alpha-Al2O3 (R-3c), carbon incorporated on the oxygen sublattice, in its lowest form at each charge
functional: HSE
remark: not checked against measurements
change in charged-state formation energy at EF = VBM, q = -2, hydrostatic ΔV/V = -1.5%: 293 meV
change in charged-state formation energy at EF = VBM, q = -2, hydrostatic ΔV/V = +1.5%: -295 meV
ΔE_form (-2% biaxial strain, (001) plane, q = -2, EF at VBM): 450 meV
ΔE_form (+2% biaxial strain, (001) plane, q = -2, EF at VBM): -898 meV
strain-induced shift in formation energy for the lowest-energy defect orientation, uniaxial stress along [100], -1% strain, q = -2, EF = E_VBM: 45 meV
strain-induced shift in formation energy for the lowest-energy defect orientation, uniaxial stress along [100], +1% strain, q = -2, EF = E_VBM: -194 meV

monoclinic HfO2 (P21/c), Pb on Hf's site, in its lowest form at each charge
functional: HSE
remark: not checked against measurements
change in charged-state formation energy at EF = VBM, q = -2, hydrostatic ΔV/V = -1.5%: 331 meV
change in charged-state formation energy at EF = VBM, q = -2, hydrostatic ΔV/V = +1.5%: -325 meV
ΔE_form (-2% biaxial strain, (001) plane, q = -2, EF at VBM): 716 meV
ΔE_form (+2% biaxial strain, (001) plane, q = -2, EF at VBM): -677 meV
change in defect formation energy at -1% strain under uniaxial stress along [100], charge state -2, Fermi level at the VBM: 168 meV
change in defect formation energy at +1% strain under uniaxial stress along [100], charge state -2, Fermi level at the VBM: -177 meV

fcc Ni, substitutional tungsten dopant
functional: RPBE
remark: this method missed its lab check
change in defect formation energy at -1.5% volumetric strain under hydrostatic deformation: 77 meV
change in defect formation energy at +1.5% volumetric strain under hydrostatic deformation: -71 meV
formation energy shift under -2% in-plane biaxial strain on (111): 156 meV
formation energy shift under +2% in-plane biaxial strain on (111): -124 meV
ΔE^f (σ ∥ [100], ε = -1%): 14 meV
ΔE^f (σ ∥ [100], ε = +1%): -14 meV

4H-SiC, indium incorporated on the silicon sublattice, in its lowest form at each charge
functional: HSE
remark: not checked against measurements
ΔEf (q = 0) at a hydrostatic volume change ΔV/V0 = -1.5%: 226 meV
ΔEf (q = 0) at a hydrostatic volume change ΔV/V0 = +1.5%: -220 meV
E_form(ε_biax = -2%) − E_form(ε_biax = 0), (001) plane, q = 0: 471 meV
E_form(ε_biax = +2%) − E_form(ε_biax = 0), (001) plane, q = 0: -484 meV
change in defect formation energy at -1% strain under uniaxial stress along [100] for charge state 0, most favorable orientation: 56 meV
change in defect formation energy at +1% strain under uniaxial stress along [100] for charge state 0, most favorable orientation: -136 meV

c-Si, zinc in an interstitial position, in its lowest form at each charge
functional: HSE
change in charged-state formation energy at EF = VBM, q = +2, hydrostatic ΔV/V = -1.5%: 104 meV
change in charged-state formation energy at EF = VBM, q = +2, hydrostatic ΔV/V = +1.5%: -100 meV
ΔE_form (-2% biaxial strain, (001) plane, q = +2, EF at VBM): 363 meV
ΔE_form (+2% biaxial strain, (001) plane, q = +2, EF at VBM): 165 meV
change in defect formation energy at -1% strain under uniaxial stress along [110], charge state +2, Fermi level at the VBM: 187 meV
change in defect formation energy at +1% strain under uniaxial stress along [110], charge state +2, Fermi level at the VBM: 39 meV

baddeleyite (ZrO2), oxygen–germanium defect pair (O_i–Ge_Zr), in its lowest form at each charge
functional: HSE
remark: the supercell may bias an open shell's anisotropy; not checked against measurements
change in charged-state formation energy at EF = VBM, q = +1, hydrostatic ΔV/V = -1.5%: 31 meV
change in charged-state formation energy at EF = VBM, q = +1, hydrostatic ΔV/V = +1.5%: -74 meV
ΔE_form (-2% biaxial strain, (001) plane, q = +1, EF at VBM): -203 meV
ΔE_form (+2% biaxial strain, (001) plane, q = +1, EF at VBM): 23 meV
change in defect formation energy at -1% strain under uniaxial stress along [100], charge state +1, Fermi level at the VBM: -59 meV
change in defect formation energy at +1% strain under uniaxial stress along [100], charge state +1, Fermi level at the VBM: 53 meV

diamond (C), hydrogen–nitrogen defect pair (H_i–N_C), in its lowest form at each charge
functional: HSE
ΔEf (q = 0) at a hydrostatic volume change ΔV/V0 = -1.5%: 203 meV
ΔEf (q = 0) at a hydrostatic volume change ΔV/V0 = +1.5%: -199 meV
change in defect formation energy at -2% biaxial strain in the (001) plane, most favorable orientation, charge state 0: 461 meV
change in defect formation energy at +2% biaxial strain in the (001) plane, most favorable orientation, charge state 0: -483 meV
change in defect formation energy at -1% strain under uniaxial stress along [110] for charge state 0, most favorable orientation: -26 meV
change in defect formation energy at +1% strain under uniaxial stress along [110] for charge state 0, most favorable orientation: -262 meV

B1 ZrN, yttrium incorporated on the zirconium sublattice
functional: GGA-PBEsol
remark: not checked against measurements
change in defect formation energy at -1.5% volumetric strain under hydrostatic deformation: 99 meV
change in defect formation energy at +1.5% volumetric strain under hydrostatic deformation: -97 meV
formation energy shift under -2% in-plane biaxial strain on (001): 222 meV
formation energy shift under +2% in-plane biaxial strain on (001): -204 meV
ΔE^f (σ ∥ [100], ε = -1%): 45 meV
ΔE^f (σ ∥ [100], ε = +1%): -43 meV

wurtzite GaN (P63mc), Pt on Ga's site, in its lowest form at each charge
functional: HSE
remark: not checked against measurements
change in charged-state formation energy at EF = VBM, q = +1, hydrostatic ΔV/V = -1.5%: 100 meV
change in charged-state formation energy at EF = VBM, q = +1, hydrostatic ΔV/V = +1.5%: -96 meV
ΔE_form (-2% biaxial strain, (001) plane, q = +1, EF at VBM): 264 meV
ΔE_form (+2% biaxial strain, (001) plane, q = +1, EF at VBM): -266 meV
strain-induced shift in formation energy for the lowest-energy defect orientation, uniaxial stress along [100], -1% strain, q = +1, EF = E_VBM: 89 meV
strain-induced shift in formation energy for the lowest-energy defect orientation, uniaxial stress along [100], +1% strain, q = +1, EF = E_VBM: -47 meV

MgO (Fm-3m), F on O's site next to N on O's site, in its lowest form at each charge
functional: HSE
remark: the pair may not be bound; the supercell may bias an open shell's anisotropy; not checked against measurements
change in charged-state formation energy at EF = VBM, q = +2, hydrostatic ΔV/V = -1.5%: 121 meV
change in charged-state formation energy at EF = VBM, q = +2, hydrostatic ΔV/V = +1.5%: -120 meV
formation energy shift for q = +2 at EF = EV under -2% in-plane biaxial strain on (001), energetically preferred orientation: 290 meV
formation energy shift for q = +2 at EF = EV under +2% in-plane biaxial strain on (001), energetically preferred orientation: -186 meV
strain-induced shift in formation energy for the lowest-energy defect orientation, uniaxial stress along [110], -1% strain, q = +2, EF = E_VBM: 81 meV
strain-induced shift in formation energy for the lowest-energy defect orientation, uniaxial stress along [110], +1% strain, q = +2, EF = E_VBM: 20 meV

HfZrO4 (Pc), hydrogen–vacancy defect pair (H_i–V_O), an ordered alloy, in its lowest form at each charge
functional: HSE
remark: not checked against measurements
change in charged-state formation energy at EF = VBM, q = -3, hydrostatic ΔV/V = -1.5%: 80 meV
change in charged-state formation energy at EF = VBM, q = -3, hydrostatic ΔV/V = +1.5%: -67 meV
ΔE_form (-2% biaxial strain, (001) plane, q = -3, EF at VBM): -124 meV
ΔE_form (+2% biaxial strain, (001) plane, q = -3, EF at VBM): 76 meV
change in defect formation energy at -1% strain under uniaxial stress along [100], charge state -3, Fermi level at the VBM: -108 meV
change in defect formation energy at +1% strain under uniaxial stress along [100], charge state -3, Fermi level at the VBM: 94 meV

CuAu-I ordered InGaAs2 (P-4m2), titanium incorporated on the gallium sublattice, an ordered alloy, in its lowest form at each charge
functional: HSE
remark: not checked against measurements
ΔEf (q = 0) at a hydrostatic volume change ΔV/V0 = -1.5%: 31 meV
ΔEf (q = 0) at a hydrostatic volume change ΔV/V0 = +1.5%: -29 meV
E_form(ε_biax = -2%) − E_form(ε_biax = 0), (001) plane, q = 0: 103 meV
E_form(ε_biax = +2%) − E_form(ε_biax = 0), (001) plane, q = 0: -107 meV
formation-energy shift for charge state 0 at -1% strain under uniaxial stress along [100] of the tetragonal cell: 25 meV
formation-energy shift for charge state 0 at +1% strain under uniaxial stress along [100] of the tetragonal cell: -27 meV

bixbyite In2O3, oxygen–oxygen defect pair (O_i–O_i), in its lowest form at each charge
functional: HSE
remark: not checked against measurements
change in charged-state formation energy at EF = VBM, q = -2, hydrostatic ΔV/V = -1.5%: 298 meV
change in charged-state formation energy at EF = VBM, q = -2, hydrostatic ΔV/V = +1.5%: -292 meV
formation energy shift for q = -2 at EF = EV under -2% in-plane biaxial strain on (001), energetically preferred orientation: 318 meV
formation energy shift for q = -2 at EF = EV under +2% in-plane biaxial strain on (001), energetically preferred orientation: -465 meV
strain-induced shift in formation energy for the lowest-energy defect orientation, uniaxial stress along [110], -1% strain, q = -2, EF = E_VBM: 26 meV
strain-induced shift in formation energy for the lowest-energy defect orientation, uniaxial stress along [110], +1% strain, q = -2, EF = E_VBM: -92 meV

beta-Ga2O3 (C2/m), S on O's site, in its lowest form at each charge
functional: HSE
remark: not checked against measurements
change in charged-state formation energy at EF = VBM, q = +2, hydrostatic ΔV/V = -1.5%: 186 meV
change in charged-state formation energy at EF = VBM, q = +2, hydrostatic ΔV/V = +1.5%: -186 meV
ΔE_form (-2% biaxial strain, (001) plane, q = +2, EF at VBM): 214 meV
ΔE_form (+2% biaxial strain, (001) plane, q = +2, EF at VBM): -11 meV
change in defect formation energy at -1% strain under uniaxial stress along [100], charge state +2, Fermi level at the VBM: -38 meV
change in defect formation energy at +1% strain under uniaxial stress along [100], charge state +2, Fermi level at the VBM: 43 meV

hcp Ru, substitutional copper dopant
functional: GGA-PBEsol
remark: this method missed its lab check
change in defect formation energy at -1.5% volumetric strain under hydrostatic deformation: -44 meV
change in defect formation energy at +1.5% volumetric strain under hydrostatic deformation: 37 meV
formation energy shift under -2% in-plane biaxial strain on (001): -129 meV
formation energy shift under +2% in-plane biaxial strain on (001): 64 meV
ΔE^f (σ ∥ [100], ε = -1%): -23 meV
ΔE^f (σ ∥ [100], ε = +1%): 14 meV

alpha-quartz SiO2 (P3221), fluorine–fluorine defect pair (F_O–F_O), in its lowest form at each charge
functional: HSE
remark: the pair may not be bound; not checked against measurements
change in charged-state formation energy at EF = VBM, q = -2, hydrostatic ΔV/V = -1.5%: -21 meV
change in charged-state formation energy at EF = VBM, q = -2, hydrostatic ΔV/V = +1.5%: 29 meV
ΔE_form (-2% biaxial strain, (001) plane, q = -2, EF at VBM): -50 meV
ΔE_form (+2% biaxial strain, (001) plane, q = -2, EF at VBM): 117 meV
strain-induced shift in formation energy for the lowest-energy defect orientation, uniaxial stress along [100], -1% strain, q = -2, EF = E_VBM: -76 meV
strain-induced shift in formation energy for the lowest-energy defect orientation, uniaxial stress along [100], +1% strain, q = -2, EF = E_VBM: -54 meV